First-principles data

RPBE at r2SCAN's lattice run on beta-Ga2O3 in C2/m, N on O's site, charge 0, at a 3-fold site of O, Cs symmetry, atom: the defect's N, with 3 Ga as neighbours finished: Einstein frequency along the stiffest axis (all other atoms fixed) = 694 cm^-1
r²SCAN run on cubic GaAs, complex of a nitrogen substitutional on arsenic and a zinc substitutional on gallium (NAs–ZnGa), charge -1, C3v symmetry, atom: the defect's N, with 3 Ga and 1 Zn as neighbours finished: Einstein frequency along the stiffest axis (all other atoms fixed) = 478 cm^-1, middle principal Einstein frequency of the atom with the rest of the lattice held fixed = 478 cm^-1, Einstein wavenumber along the softest principal axis (all other atoms fixed) = 412 cm^-1
r²SCAN run on h-BN in P6_3/mmc, complex of a carbon substitutional on boron and a carbon substitutional on boron (CB–CB), at the measured lattice, charge +1, C2v symmetry, atom: the other of the defect's two C, with 3 N as neighbours finished: Einstein frequency along the stiffest axis (all other atoms fixed) = 1171 cm^-1, middle principal Einstein frequency of the atom with the rest of the lattice held fixed = 1162 cm^-1, Einstein wavenumber along the softest principal axis (all other atoms fixed) = 438 cm^-1
r²SCAN run on monoclinic ZrO2, complex of an aluminum substitutional on zirconium and a carbon substitutional on oxygen (AlZr–CO), charge +1, at a 3-fold site of O, C1 symmetry, atom: the defect's C, with 2 O, 1 Al and 1 Zr as neighbours finished: Einstein frequency along the stiffest axis (all other atoms fixed) = 867 cm^-1, middle principal Einstein frequency of the atom with the rest of the lattice held fixed = 660 cm^-1, Einstein wavenumber along the softest principal axis (all other atoms fixed) = 539 cm^-1
r²SCAN run on wurtzite GaN in P6_3mc, complex of a boron substitutional on gallium and the fluorine interstitial (B_Ga–F_i), charge 0, C1 but nearly Cs symmetry, atom: the defect's F, with 1 B and 4 N as neighbours finished: Einstein frequency along the stiffest axis (all other atoms fixed) = 771 cm^-1, middle principal Einstein frequency of the atom with the rest of the lattice held fixed = 246 cm^-1, Einstein wavenumber along the softest principal axis (all other atoms fixed) = 217 cm^-1
r²SCAN run on wurtzite AlN in P63mc, Be on Al's site next to C on N's site, charge +4, C1 symmetry, atom: the defect's C, with 2 N, 1 Be and 1 Al as neighbours finished: Einstein frequency along the stiffest axis (all other atoms fixed) = 963 cm^-1, middle principal Einstein frequency of the atom with the rest of the lattice held fixed = 854 cm^-1, Einstein wavenumber along the softest principal axis (all other atoms fixed) = 532 cm^-1
r²SCAN run on alpha-Al2O3 in R-3c, C on O's site next to a vacancy of O, charge -1, C1 symmetry, atom: the defect's C, with 4 Al as neighbours finished: Einstein frequency along the stiffest axis (all other atoms fixed) = 982 cm^-1, middle principal Einstein frequency of the atom with the rest of the lattice held fixed = 813 cm^-1, Einstein wavenumber along the softest principal axis (all other atoms fixed) = 588 cm^-1
r²SCAN run on diamond-cubic Ge, complex of a sulfur substitutional and the oxygen interstitial (S_Ge–O_i), at the measured lattice, charge +1, Cs symmetry, atom: the defect's O, with 2 Ge as neighbours (remark: the cell may be too small) finished: Einstein frequency along the stiffest axis (all other atoms fixed) = 798 cm^-1, middle principal Einstein frequency of the atom with the rest of the lattice held fixed = 365 cm^-1, Einstein wavenumber along the softest principal axis (all other atoms fixed) = 117 cm^-1
PBEsol at r2SCAN's lattice run on wurtzite BeO, complex of a boron substitutional on beryllium and an oxygen-site vacancy (BBe–VO), charge +1, C3v symmetry, atom: the defect's B, with 3 O as neighbours finished: Einstein frequency along the stiffest axis (all other atoms fixed) = 745 cm^-1
r²SCAN run on ferroelectric orthorhombic HfO2, complex of a tantalum substitutional on hafnium and the hydrogen interstitial (Ta_Hf–H_i), charge -3, C1 symmetry, atom: the defect's H, with 1 Ta, 2 Hf and 3 O as neighbours finished: Einstein frequency along the stiffest axis (all other atoms fixed) = 1910 cm^-1, middle principal Einstein frequency of the atom with the rest of the lattice held fixed = 1311 cm^-1, Einstein wavenumber along the softest principal axis (all other atoms fixed) = 723 cm^-1